Q: What does r2SCAN0 give for a neutral Li vacancy (next to 1 Br and 3 Cl) in Li2ClBr in P3m1 (36-atom cell) (remark: doubtful)?
A: The total spin moment per cell is 1 μ_B.